Calculated properties

KNaTlF5 (space group C2/c) by r²SCAN -> mean electron effective mass 0.86 m_e
BaMnSnF6 (space group P3, #143) by r2SCAN+U -> mean electron effective mass 0.89 m_e
C12H16I3KMnO15 (space group P1, #1) by r2SCAN+U+rVV10 -> mean electron effective mass 14.00 m_e
Sr2LaBiO6 (space group C2/m, #12) by r²SCAN -> mean electron effective mass 0.55 m_e
BaAg2GeSe2S2 (space group C2, #5) by r2SCAN+rVV10 -> mean electron effective mass 0.36 m_e
C4H2N3O4Rb (space group P21/c, #14) by r2SCAN+rVV10 -> mean electron effective mass 4.00 m_e
BaSrAg2S2F2 (space group P4mm, #99) by r²SCAN -> mean electron effective mass 0.42 m_e
Cs2TiI5Br (space group I4mm, #107) by r2SCAN+rVV10 -> mean electron effective mass 2.00 m_e
Hg2TcO2F4 (space group C2/m) by r2SCAN+rVV10 -> mean electron effective mass 1.40 m_e
Rb2LaNpS4 (space group P2/m, #10) by r2SCAN+rVV10 -> mean electron effective mass 0.74 m_e
Cs3RbCd2H8 (space group P-3m1) by r²SCAN -> mean electron effective mass 0.53 m_e
RaSrAl4O8 (space group Imm2, #44) by r²SCAN -> mean electron effective mass 0.40 m_e
Tl2TcBr2F4 (space group C2/m, #12) by r2SCAN+rVV10 -> mean electron effective mass 3.80 m_e
HfSnS4 (space group C2/m, #12) by r2SCAN+rVV10 -> mean electron effective mass 0.44 m_e
C4H6DyFO6 (space group C2/m, #12) by r2SCAN+rVV10 -> mean electron effective mass 1.70 m_e
C18H18N4NiO6 (space group P-1, #2) by r2SCAN+rVV10 -> mean electron effective mass 7.00 m_e